Simulation summary

compound & functional & remark & reaction energy with each species adsorbed separately [eV] \\
\hline
SiH3N(C(CH3)(NCH3))(CH3)_ad → SiH2N(C(CH3)(NCH3))(CH3)_ad + H_ad on CoSi2(111) (Si termination) & RPBE//rev-vdW-DF2 & not checked against measurements & -1.52 \\